Computed values

[r2SCAN meta-GGA] LiTmNiSn (F-43m): Bader volume averaged over Li sites = 3.3 Å^3, Bader volume averaged over Tm sites = 16.2 Å^3, Bader volume averaged over Ni sites = 18.9 Å^3, Bader volume averaged over Sn sites = 28.5 Å^3
[r2SCAN meta-GGA] CeHS (P63/mmc): Bader volume averaged over Ce sites = 19.0 Å^3, Bader volume averaged over H sites = 7.7 Å^3, Bader volume averaged over S sites = 25.5 Å^3
[r2SCAN meta-GGA] Gd3Y5O12 (P1): Bader volume averaged over Gd sites = 15.2 Å^3, Bader volume averaged over Y sites = 13.0 Å^3, Bader volume averaged over O sites = 16.2 Å^3
[r2SCAN meta-GGA] Ca2Fe2P2N (C2/m): Bader volume averaged over Ca sites = 13.0 Å^3, Bader volume averaged over Fe sites = 11.6 Å^3, Bader volume averaged over P sites = 25.6 Å^3, Bader volume averaged over N sites = 14.7 Å^3
[r2SCAN meta-GGA] Ba5NbN4F2 (Amm2): Bader volume averaged over Ba sites = 27.0 Å^3, Bader volume averaged over Nb sites = 12.9 Å^3, Bader volume averaged over N sites = 19.4 Å^3, Bader volume averaged over F sites = 15.3 Å^3
[r2SCAN meta-GGA] RuIr3 (Pm-3m): Bader volume averaged over Ru sites = 12.5 Å^3, Bader volume averaged over Ir sites = 14.5 Å^3
[r2SCAN meta-GGA] Sc4Mg5Pd2 (P2/m): Bader volume averaged over Sc sites = 15.0 Å^3, Bader volume averaged over Mg sites = 22.4 Å^3, Bader volume averaged over Pd sites = 35.9 Å^3
[r²SCAN+rVV10] Cu2InTe3 (Cc): Bader volume averaged over Cu sites = 16.7 Å^3, Bader volume averaged over In sites = 24.2 Å^3, Bader volume averaged over Te sites = 36.5 Å^3
[r²SCAN+rVV10] C12H16Br2CuN4O4 (P21/c): Bader volume averaged over N sites = 14.8 Å^3, Bader volume averaged over H sites = 4.3 Å^3, Bader volume averaged over Cu sites = 9.4 Å^3, Bader volume averaged over C sites = 9.8 Å^3, Bader volume averaged over O sites = 17.9 Å^3, Bader volume averaged over Br sites = 39.8 Å^3
[r²SCAN+rVV10] KMnPaSe4 (P21/m): Bader volume averaged over K sites = 22.2 Å^3, Bader volume averaged over Mn sites = 13.4 Å^3, Bader volume averaged over Pa sites = 20.5 Å^3, Bader volume averaged over Se sites = 34.2 Å^3
[r2SCAN meta-GGA] Na2GaBS4 (I-4): Bader volume averaged over Na sites = 9.8 Å^3, Bader volume averaged over Ga sites = 12.6 Å^3, Bader volume averaged over B sites = 3.9 Å^3, Bader volume averaged over S sites = 30.3 Å^3
[r2SCAN meta-GGA] Fe3PdSb8 (P2/m): Bader volume averaged over Fe sites = 13.3 Å^3, Bader volume averaged over Pd sites = 19.1 Å^3, Bader volume averaged over Sb sites = 24.7 Å^3
[r²SCAN+rVV10] CaAgScTe3 (P21/m): Bader volume averaged over Ag sites = 20.4 Å^3, Bader volume averaged over Ca sites = 15.1 Å^3, Bader volume averaged over Sc sites = 11.8 Å^3, Bader volume averaged over Te sites = 39.6 Å^3
[r²SCAN+U] BiNiO3 (R3): Bader volume averaged over Bi sites = 15.4 Å^3, Bader volume averaged over Ni sites = 9.0 Å^3, Bader volume averaged over O sites = 12.4 Å^3
[r2SCAN meta-GGA] Zr6Ga2B (P-62m): Bader volume averaged over Zr sites = 18.0 Å^3, Bader volume averaged over Ga sites = 24.4 Å^3, Bader volume averaged over B sites = 17.4 Å^3
[r²SCAN+rVV10] InSnS2 (P-1): Bader volume averaged over In sites = 21.2 Å^3, Bader volume averaged over Sn sites = 24.7 Å^3, Bader volume averaged over S sites = 27.8 Å^3
[r2SCAN meta-GGA] Sc4ZrPd (P4/mmm): Bader volume averaged over Sc sites = 16.8 Å^3, Bader volume averaged over Zr sites = 34.5 Å^3, Bader volume averaged over Pd sites = 29.6 Å^3
[r²SCAN+rVV10] BaSr3Bi2O (I4mm): Bader volume averaged over Ba sites = 31.3 Å^3, Bader volume averaged over Sr sites = 20.5 Å^3, Bader volume averaged over Bi sites = 58.9 Å^3, Bader volume averaged over O sites = 17.9 Å^3
[r2SCAN meta-GGA] SrPt2ZnGa2 (P-3m1): Bader volume averaged over Sr sites = 19.3 Å^3, Bader volume averaged over Pt sites = 26.4 Å^3, Bader volume averaged over Zn sites = 12.5 Å^3, Bader volume averaged over Ga sites = 16.1 Å^3
[r2SCAN meta-GGA] Ca3Si2P4 (P21/c): Bader volume averaged over Ca sites = 14.0 Å^3, Bader volume averaged over Si sites = 11.1 Å^3, Bader volume averaged over P sites = 33.1 Å^3
[r2SCAN meta-GGA] Y2In (P63/mmc): Bader volume averaged over Y sites = 20.7 Å^3, Bader volume averaged over In sites = 43.8 Å^3
[r2SCAN meta-GGA] RbPb2BiO4 (C2): Bader volume averaged over Rb sites = 26.0 Å^3, Bader volume averaged over Pb sites = 27.5 Å^3, Bader volume averaged over Bi sites = 24.4 Å^3, Bader volume averaged over O sites = 15.6 Å^3
[r²SCAN+rVV10] C7H12Cl2O (P-1): Bader volume averaged over C sites = 8.2 Å^3, Bader volume averaged over H sites = 6.4 Å^3, Bader volume averaged over O sites = 18.2 Å^3, Bader volume averaged over Cl sites = 30.4 Å^3
[r²SCAN+rVV10] SiSb (C2/m): Bader volume averaged over Si sites = 20.9 Å^3, Bader volume averaged over Sb sites = 35.1 Å^3